First-principles data

* fluorite-type PtSn2 (Fm-3m): r2SCAN+SOC electronic density of states near the Fermi level (within about 0.2 eV) 0.315 states/eV per atom, mean Fermi speed 8.732 10⁵ m/s
* ThCo2Ge2 (P4/nmm): r²SCAN electronic density of states near the Fermi level (within about 0.2 eV) 0.778 states/eV per atom, spin polarisation of the electronic states near the Fermi level 2.34 %, maximum atom-resolved spin moment 0.847 μB
* NiAs-type CoSb: LAK electronic density of states near the Fermi level (within about 0.2 eV) 0.606 states/eV per atom, mean Fermi speed 5.388 10⁵ m/s
* Au₃Sn (I4/mmm): AM05 electronic density of states near the Fermi level (within about 0.2 eV) 0.248 states/eV per atom, mean Fermi speed 9.005 10⁵ m/s
* AgFe (R3̄m), +1.6% biaxial strain in the (10-10) plane, other dimensions held: PBE electronic density of states near the Fermi level (within about 0.2 eV) 0.930 states/eV per atom, mean Fermi speed 3.769 10⁵ m/s, spin polarisation of the electronic states near the Fermi level -68.45 %, maximum atom-resolved spin moment 2.863 μB, strain energy 6.066 meV per atom, average in-plane stress (σxx + σyy)/2 (tensile > 0) 3.976 GPa
* Ge₃Sn₄ (C2/m), +2.4% biaxial strain in the (010) plane: PBE electronic density of states near the Fermi level (within about 0.2 eV) 0.510 states/eV per atom, average in-plane stress (σxx + σyy)/2 (tensile > 0) 0.456 GPa
* CuO₂Sn, isolated sheet: PBE+D3(BJ) (remark: doubtful) electronic density of states near the Fermi level (within about 0.2 eV) 0.240 states/eV per atom
* Si₄TaTi (F222), at 12 GPa: PBE electronic density of states near the Fermi level (within about 0.2 eV) 0.245 states/eV per atom
* In₄NSb₃ (P4̄3m): AM05 electronic density of states near the Fermi level (within about 0.2 eV) 0.336 states/eV per atom
* Co₃GeSi₂ (Cmmm), +1% biaxial strain in the (010) plane: vdW-DF electronic density of states near the Fermi level (within about 0.2 eV) 0.865 states/eV per atom, spin polarisation of the electronic states near the Fermi level -53.19 %, maximum atom-resolved spin moment 0.558 μB
* TiPtSi2 (Pmn21), +1.5% biaxial strain in the (001) plane: PBEsol electronic density of states near the Fermi level (within about 0.2 eV) 0.451 states/eV per atom
* NiFe5Pt2 (Cmmm): PBE electronic density of states near the Fermi level (within about 0.2 eV) 0.881 states/eV per atom, spin polarisation of the electronic states near the Fermi level -53.46 %, maximum atom-resolved spin moment 2.761 μB
* As₂Pt₃Zn₃ (Pmm2): rSCAN electronic density of states near the Fermi level (within about 0.2 eV) 0.406 states/eV per atom
* CMoTi (P3m1): PBE electronic density of states near the Fermi level (within about 0.2 eV) 0.632 states/eV per atom, mean Fermi speed 1.996 10⁵ m/s
* CoIrRuTa (Pmmm): PBEsol electronic density of states near the Fermi level (within about 0.2 eV) 0.877 states/eV per atom, mean Fermi speed 3.849 10⁵ m/s
* Fe₂GeI₂Pb, isolated sheet, on the lattice of Al2PbGeI2: PBE electronic density of states near the Fermi level (within about 0.2 eV) 0.828 states/eV per atom, spin polarisation of the electronic states near the Fermi level -52.46 %, maximum atom-resolved spin moment 2.793 μB
* C₃Sn₂Ta₃Ti₂ (P3m1): PBEsol electronic density of states near the Fermi level (within about 0.2 eV) 0.778 states/eV per atom, spin polarisation of the electronic states near the Fermi level 27.59 %, maximum atom-resolved spin moment 0.534 μB
* NiPtSi₂ (Pmn2₁), +1.6% biaxial strain in the (100) plane: revPBE electronic density of states near the Fermi level (within about 0.2 eV) 0.321 states/eV per atom
* CoNiPt₂Si₄ (Pm), at 6 GPa: PBEsol electronic density of states near the Fermi level (within about 0.2 eV) 0.274 states/eV per atom
* Ga₃In₂Y₃ (P6̄m2): PBE electronic density of states near the Fermi level (within about 0.2 eV) 0.870 states/eV per atom
* AsNb₂P (Imm2), +1.5% shear strain between [010] and [100]: PBEsol (remark: doubtful) electronic density of states near the Fermi level (within about 0.2 eV) 0.173 states/eV per atom, mean Fermi speed 3.126 10⁵ m/s
* TiHfCN (R3m): r²SCAN electronic density of states near the Fermi level (within about 0.2 eV) 0.292 states/eV per atom, mean Fermi speed 6.816 10⁵ m/s
* HfTe2 (P-3m1): PBE+D3(BJ) electronic density of states near the Fermi level (within about 0.2 eV) 0.297 states/eV per atom, mean Fermi speed 5.127 10⁵ m/s
* NbS₂Se₂W, isolated sheet: r²SCAN electronic density of states near the Fermi level (within about 0.2 eV) 0.467 states/eV per atom